First-principles data

We ran r²SCAN, averaged at 300 K, over all directions on La3YO6 (space group Ia-3) and found that its direction-averaged hole mass is 1.95 m0.

When beta-AgVO3 (space group Cm) is calculated with r²SCAN+rVV10, averaged at 300 K, the direction-averaged hole mass is 7.13 m0.

When GdBiSe3 (space group Pnma) is calculated with r²SCAN+rVV10, without spin-orbit coupling, averaged at 300 K, over all directions, the direction-averaged hole mass is 0.59 m0.

When o-HoMnO3 is calculated with r²SCAN+rVV10, without spin-orbit coupling, averaged at 300 K, over all directions, the direction-averaged hole mass is 2.12 m0.

When BaGaAlSe4 (space group P4/nbm) is calculated with r²SCAN+rVV10, without spin-orbit coupling, averaged at 300 K, over all directions, the direction-averaged hole mass is 1.05 m0.

We ran r²SCAN+rVV10, averaged at 300 K on LuYO3 (space group Pnma) and found that its direction-averaged hole mass is 1.57 m0.

We ran a calculation of effective masses (r²SCAN on HSE06's structure, without spin-orbit coupling) on CuCdAlTe3 (space group C2221) and found that its direction-averaged hole mass is 0.85 m0, its hole effective mass in the lightest direction is 0.81 m0, its hole effective mass in the heaviest direction is 0.90 m0, its m*_DOS,h is 1.81 m0, its energy separation between the highest and second-highest valence bands at the VBM k-point is 0.02 eV and its closest approach in energy of the top valence band to the next lower band around the VBM is 0.01 eV.

When BSe (space group R-3m) is calculated with r²SCAN, averaged at 300 K, over all directions, the direction-averaged hole mass is 0.67 m0.

We ran r²SCAN+rVV10, averaged at 300 K on delta-SrSiO3 and found that its direction-averaged hole mass is 3.36 m0.

We ran r²SCAN, averaged at 300 K, over all directions on Mg2ZnO3 (space group P-3m1) and found that its direction-averaged hole mass is 2.73 m0.

We ran r²SCAN+rVV10, without spin-orbit coupling, averaged at 300 K, over all directions on half-Heusler ScNiBi (space group F-43m) and found that its direction-averaged hole mass is 0.38 m0.

We ran r²SCAN, without spin-orbit coupling, averaged at 300 K, over all directions on Zn2Al2O5 (space group R3m) and found that its direction-averaged hole mass is 3.02 m0.

We ran r²SCAN, averaged at 300 K, over all directions on TbIBr2 (space group C2/m) and found that its direction-averaged hole mass is 1.45 m0.

We ran r²SCAN+rVV10, averaged at 300 K on HgAs2O6 (space group P-31m) and found that its direction-averaged hole mass is 1.03 m0.

When RbCd(NO3)Cl2 (space group P63/mmc) is calculated with r²SCAN+rVV10, averaged at 300 K, the direction-averaged hole mass is 9.48 m0.

We ran r²SCAN+rVV10, without spin-orbit coupling, averaged at 300 K, over all directions on Sr2GaSbO6 (space group C2/m) and found that its direction-averaged hole mass is 1.59 m0.